According to r2SCAN+U+rVV10, columbite-type nickel metavanadate has a density of 4.86 g/cm³ and an energy above competing phases of -15 meV/atom.

At the r2SCAN level, ZrCuGe (I4/mmm) shows a density of 7.71 g/cm³, an energy above competing phases of -44 meV/atom, a cohesive energy of 5.13 eV/atom and a states at Fermi level of 0.27 per eV per atom.

According to r2SCAN, K₂NaSrCaY₃Mn₄O₁₆ (P1̄) has a density of 4.72 g/cm³ and a cohesive energy of 5.46 eV/atom.

According to r2SCAN, HoRh2P2 (P4/nmm) has a density of 9.13 g/cm³, an energy above competing phases of 67 meV/atom and a states at Fermi level of 0.43 per eV per atom.

According to PBEsol, RaBa23Bi15O60(NO4) (R3m) has a density of 6.76 g/cm³ and an energy above competing phases of 132 meV/atom.

At the r2SCAN+rVV10 level, BaCuScTe₃ (Cmcm) shows a density of 6.00 g/cm³, an energy above competing phases of -27 meV/atom and a cohesive energy of 4.36 eV/atom.

At the r2SCAN+rVV10 level, In3SbTe2 (P-3m1) shows a density of 6.92 g/cm³, an energy above competing phases of 52 meV/atom, a cohesive energy of 2.93 eV/atom and a states at Fermi level of 0.24 per eV per atom.

At the r2SCAN level, Rh2Ir2Si3As (P21/c) shows a density of 10.68 g/cm³, an energy above competing phases of 62 meV/atom, a cohesive energy of 5.94 eV/atom and a states at Fermi level of 0.30 per eV per atom.

According to r2SCAN+rVV10, Ba₅Bi₂Te₂ (R3) has a density of 5.86 g/cm³, an energy above competing phases of 56 meV/atom and a cohesive energy of 3.93 eV/atom.

According to r2SCAN, CeMgZr3N6 (R3m) has a density of 5.51 g/cm³, an energy above competing phases of 48 meV/atom and a cohesive energy of 6.34 eV/atom.

According to SCAN, Mg₂SeS (Pmmn) has a density of 2.94 g/cm³.

According to r2SCAN+rVV10, In₄AsP₃ (P6₃mc) has a density of 4.98 g/cm³, an energy above competing phases of 8 meV/atom and a cohesive energy of 3.38 eV/atom.

According to r2SCAN, Nb₃O₄N₂ (P4₂/n) has a density of 5.76 g/cm³, an energy above competing phases of 97 meV/atom and a cohesive energy of 6.64 eV/atom.

According to r2SCAN+rVV10, BC₂N (Pmm2) has a density of 3.50 g/cm³, an energy above competing phases of 199 meV/atom and a cohesive energy of 7.13 eV/atom.

At the r2SCAN level, WMoB (Fmmm) shows a density of 13.18 g/cm³, an energy above competing phases of 49 meV/atom, a cohesive energy of 6.90 eV/atom and a states at Fermi level of 0.61 per eV per atom.

At the r2SCAN+U level, CdNi4O5 (P4/nmm) shows a density of 7.06 g/cm³ and an energy above competing phases of 68 meV/atom.